DFT results

When a surface Ir atom (bonded to H and 9 Ir, and to C of the adsorbate; level with the adsorbate-free surface's top heavy atom) beside reacted BMe3 (split into C2H6B (on Ir) and CH3 (on Ir)) on bare Ir(111) (coverage 0.98 per nm²) is calculated with r2SCAN+rVV10 (remark: other products may be lower), the Ir–H bond length is 1.83 Å, the minimum bond distance r_min(Ir–Ir) is 2.67 Å, the upper end of the Ir–Ir bond-length range is 2.78 Å and the surface–adsorbate Ir–C bond length is 2.34 Å.